Calculated properties

LAK run on NiGe in P4/nmm finished: formation energy from the elements = -0.05 eV per atom